Crystal  Symmetry  Theory  Remark  Formation energy from the elements [eV atom⁻¹]
PdPt3Ge2Si2  Pm, No. 6  rev-vdW-DF2  doubtful: it includes the strain energy of another functional's geometry  -0.54
NbRu2Co3  P3m1  MACE-MPA-0 (machine-learned potential)  -  0.17